{"formula": "AgAl₅MoNb", "sg": "Pmm2, no. 25", "xc": "GGA-PBEsol", "Debye temperature from elastic wave velocities [K]": 521.6}
{"formula": "CuAgC4N6", "sg": "Amm2", "case": "+2% biaxial strain in the (001) plane, other dimensions held", "xc": "GGA-PBEsol", "remark": "doubtful", "directional harmonic mean hole mass ⟨1/mh*⟩⁻¹ [m₀]": 3.124}